First-principles data

HfO2 (Pca21), Si on Hf's site next to Ti on Hf's site, in its lowest form at each charge
functional: r2SCAN
remark: the spin is unsure; not checked against measurements
algebraically smallest eigenvalue of P_ij, the elastic dipole tensor, in the -2 charge state with E_F at the valence-band edge (positive if the crystal expands): 1.0 eV
elastic dipole P_mid (intermediate eigenvalue, positive for outward expansion of the crystal), charge -2, E_F = VBM: 5.3 eV
largest eigenvalue of the defect force-dipole tensor at charge -2, with the Fermi level at the valence band edge (positive when the defect expands the lattice): 9.0 eV

α-Al2O3, Mg-Mg pair (Mg_Al–Mg_Al), lowest formation energy configuration for each q
functional: HSEsol
remark: the supercell may bias an open shell's anisotropy; not checked against measurements
algebraically smallest eigenvalue of P_ij, the elastic dipole tensor, in the -1 charge state with E_F at the valence-band edge (positive if the crystal expands): 8.9 eV
elastic dipole P_mid (intermediate eigenvalue, positive for outward expansion of the crystal), charge -1, E_F = VBM: 18.0 eV
largest eigenvalue of the defect force-dipole tensor at charge -1, with the Fermi level at the valence band edge (positive when the defect expands the lattice): 20.8 eV

4H-SiC, Mg-O pair (Mg_Si–O_C), lowest formation energy configuration for each q
functional: HSE06
remark: not checked against measurements
algebraically smallest eigenvalue of P_ij, the elastic dipole tensor, in the -1 charge state with E_F at the valence-band edge (positive if the crystal expands): 5.5 eV
elastic dipole P_mid (intermediate eigenvalue, positive for outward expansion of the crystal), charge -1, E_F = VBM: 8.4 eV
largest eigenvalue of the defect force-dipole tensor at charge -1, with the Fermi level at the valence band edge (positive when the defect expands the lattice): 17.5 eV

wurtzite GaN, Mg-P pair (Mg_Ga–P_N), lowest formation energy configuration for each q
functional: r2SCAN
remark: not checked against measurements
algebraically smallest eigenvalue of P_ij, the elastic dipole tensor, in the 0 charge state (positive if the crystal expands): 12.0 eV
P_2 (q = 0), elastic dipole tensor eigenvalue with P_1 ≤ P_2 ≤ P_3 (positive for expansion): 23.8 eV
maximum eigenvalue of the elastic dipole tensor P_ij for q = 0 (positive = expansive): 23.8 eV